First-principles data

| formula | symmetry | theory | result |
|---|---|---|---|
| La6CoRh | R-3, No. 148 | r2SCAN meta-GGA | field gradient Vzz (La) -6.46 ×10²¹ V/m²; field gradient's asymmetry (La) 0.41; quadrupole coupling size (La) 32.2 MHz; highest NQR line (La) 6.77 MHz; field gradient Vzz (Co) -0.72 ×10²¹ V/m²; field gradient's asymmetry (Co) 0.00 |
| ZrVRh6 | P4/mmm, No. 123 | r2SCAN meta-GGA | field gradient Vzz (Zr) 0.35 ×10²¹ V/m²; field gradient's asymmetry (Zr) 0.00; quadrupole coupling size (Zr) 1.50 MHz; highest NQR line (Zr) 0.449 MHz; field gradient Vzz (V) -0.31 ×10²¹ V/m²; field gradient's asymmetry (V) 0.00 |